Calculated properties

When the Ta2CoB2(112) surface (#71) is calculated with r2SCAN meta-GGA, the surface energy per unit area is 3.25 J/m2.
We ran r²SCAN+U on the LiMg2Fe3O4(BO3)2(010) surface (#55) and found that its surface energy per unit area is 1.74 J/m2.
We ran r2SCAN meta-GGA on the SrMnRuO5(10-1) surface (#5) and found that its surface energy per unit area is 0.60 J/m2.
We ran r²SCAN+rVV10 on the Fr2SrCdAt6(114) surface (#87) and found that its surface energy per unit area is 0.24 J/m2.
We ran r2SCAN meta-GGA on the (201) surface of CrIrO5 (C2) and found that its surface energy per unit area is 0.69 J/m2.
When the VMn4H5(121) surface (#87) is calculated with r2SCAN meta-GGA, the surface energy per unit area is 1.26 J/m2.
We ran r2SCAN meta-GGA on the Cu3Au-type TiPt3(221) surface and found that its surface energy per unit area is 2.18 J/m2.
When the Li2Au5Al(041) surface (#55) is calculated with r2SCAN meta-GGA, the surface energy per unit area is 0.86 J/m2.